Computed values

ωB97X-D3(BJ) predicts that gaseous Rh(SiCl3)(PF3)2 has a magnitude of the dipole moment of 0.64 D.
ωB97X-D3(BJ) gives gaseous Cu(N(CH3)2)(dmap) (dmap: 1-dimethylamino-2-propoxide) a magnitude of the dipole moment of 5.22 D.
ωB97M-V without VV10//ωB97X-D3(BJ) predicts that gaseous Pt(NH2)(acac) (name: (acetylacetonato)(amido)platinum) has a permanent electric dipole moment of 1.79 D.
ωB97X-D3(BJ) gives gaseous Rh(SiH3)2(hfac)(CO) (hfac: hexafluoroacetylacetonate) a magnitude of the dipole moment of 0.89 D.
ωB97X-D3(BJ) gives gaseous MoH(EtCp)2Cl a magnitude of the dipole moment of 4.72 D.
ωB97X-D3(BJ) predicts that gaseous singlet NiH(SiHCl2)Cl2 (remark: spin-contaminated; a species has a lower, rearranged form; a species is a high-lying singlet, not what would really form) has a magnitude of the dipole moment of 1.45 D.
ωB97X-D3(BJ) predicts that gaseous RuH(OSiH2OSiH2OH)(chd)(CO)2 (chd: 1,3-cyclohexadiene) has a magnitude of the dipole moment of 5.13 D.
ωB97X-D3(BJ) predicts that gaseous RuH(dmbd)F(CO)2 (dmbd: 2,3-dimethylbutadiene) has a magnitude of the dipole moment of 5.73 D.
ωB97X-D3(BJ) predicts that gaseous SiHI(N(CH3)2)2 has a magnitude of the dipole moment of 2.57 D.
rev-vdW-DF2 gives gaseous Fe(tmeda)(C6H14N3)2 (C6H14N3 has SMILES CC[N-]N=NC(C)(C)C) (from the crystal with space group Pna21, 4 formula units per primitive cell, an ordered model of a disordered crystal) a dipole moment magnitude of 5.40 D and a Fe-N bond length (avg.) of 2.182 Å.
rev-vdW-DF2 gives gaseous Ni(C12H15N2Si)2 (C12H15N2Si has SMILES C[Si](C)(C)[N-]c1cccc2cccnc12) (from the crystal structure (C2/c, Z = 4, primitive cell)) a dipole moment magnitude of 3.04 D and a Ni-N bond length (avg.) of 1.946 Å.
ωB97X-D3(BJ) gives gaseous RhCpCl2 a magnitude of the dipole moment of 8.45 D.
ωB97X-D3(BJ) gives gaseous InH2F a magnitude of the dipole moment of 3.07 D.
ωB97X-D3(BJ) gives gaseous Ir(CH2CHCH2)(SiH2Cl)Cl(CO)2 a magnitude of the dipole moment of 3.03 D.
ωB97X-D3(BJ) gives gaseous CH3N(CH3)Si(CH3)2SiHClCH3 a magnitude of the dipole moment of 2.18 D.
ωB97X-D3(BJ) gives gaseous RhH(EtCp)(CH3)(CO) a magnitude of the dipole moment of 2.40 D.
ωB97X-D3(BJ) predicts that gaseous PtCpCl3 has a magnitude of the dipole moment of 9.60 D.
ωB97X-D3(BJ) gives gaseous RhH(PH2)Cl(PF3) (remark: a species has a lower, rearranged form) a magnitude of the dipole moment of 3.45 D.
ωB97M-V without VV10//ωB97X-D3(BJ) gives gaseous MgCp2(OH2) (name: aquabis(cyclopentadienyl)magnesium) a permanent electric dipole moment of 4.07 D.
ωB97X-D3(BJ) predicts that gaseous RhH2I(PF3)3 has a magnitude of the dipole moment of 3.09 D.
ωB97M-V without VV10//ωB97X-D3(BJ) gives gaseous Co(vtms)(CO)(NO) (name: carbonyl(nitrosyl)(vinyltrimethylsilane)cobalt) (remark: spin-contaminated) a permanent electric dipole moment of 2.33 D.
rev-vdW-DF2 predicts that gaseous Mg2(hmds)2(C7H12N3)2 (C7H12N3 has SMILES C1CN=C2[N-]CCCN2C1) (from the crystal with space group Pbca, 4 formula units per primitive cell, an ordered model of a disordered crystal) has a dipole moment magnitude of 0.00 D, a Mg-N bond length (avg.) of 2.096 Å and a mean Mg···Mg distance of bridged pairs of 2.942 Å.
ωB97X-D3(BJ) predicts that gaseous Rh(cyclo[CH2CHCHCHCHCH])(EtCp) has a magnitude of the dipole moment of 0.47 D.
ωB97X-D3(BJ) predicts that gaseous Pt((CH3)3CNH)(acac) (acac: acetylacetonate) has a magnitude of the dipole moment of 1.00 D.